When CuScSe2 (#164) is calculated with MACE-MPA-0+D3(BJ) (machine-learned potential), the formation energy is -1.10 eV per atom. When Cu2IrGa (P4/mmm) is calculated with r2SCAN+SOC, the formation energy is -0.20 eV per atom. When YInCO (P63mc) is calculated with hybrid DFT (HSE06), the formation energy is -1.22 eV per atom. We ran DFT-LDA on As2Se3 (#12) (remark: doubtful: it includes the strain energy of another functional's geometry) and found that its formation energy is -0.11 eV per atom. Experimentally, As2Se3 (rhomb) has a formation enthalpy of -102.5 kJ/mol, or -0.2125 eV/atom (298 K). When Al7P2AsSb4 (#160) is calculated with PET-OMAD-S (machine-learned potential), the formation energy is -0.23 eV per atom. When TiTa2C2 (Immm) is calculated with r2SCAN+D3(BJ), the formation energy is -0.78 eV per atom. We ran MS1 on PdScSi (#62) (remark: doubtful: it includes the strain energy of another functional's geometry) and found that its formation energy is -0.97 eV per atom. When AuAlSr2 (#38) is calculated with hybrid DFT (HSE06) (remark: doubtful: it includes the strain energy of another functional's geometry), the formation energy is -0.45 eV per atom. We ran SevenNet-l3i5+D3(BJ) (machine-learned potential) on Be5SSe4 (R3m) and found that its formation energy is -0.86 eV per atom. We ran DFT (r2SCAN) on Ca2N2Se (#15) and found that its formation energy is -1.21 eV per atom. We ran DFT (r2SCAN) on ZnNiLa2C (#123) and found that its formation energy is -0.30 eV per atom. When Be4Te3O (#215) is calculated with WC (remark: doubtful: it includes the strain energy of another functional's geometry), the formation energy is -0.60 eV per atom.